Simulation summary

PET-MAD-S 1.6+D3(BJ) (machine-learned potential) predicts that the (10-10) facet of ZrPtSi (No. 189) (film thickness 20.8 Å) has a γ_surf of 2.54 J m-2.
HSE06 gives Sr₆AsP₂At₃ (No. 12) a mh* (harmonic average over directions) of 0.642 m_e and a mixing enthalpy with respect to R-3m Sr₂PAt and R-3m Sr₂AsAt of 0.479 meV/atom.
PBEsol gives a neutral Zr-site vacancy (6-fold site) in Zr₂Mo₂C₃ (No. 160) (cell size N_atoms = 28) a DOS near EF (about ±0.4 eV) of 0.533 states/eV per atom.
HSE06 gives a Pd-on-Sn substitution in NiAs-type SnCu (1 of 16 replaced) a ΔE_sub of 0.20 eV.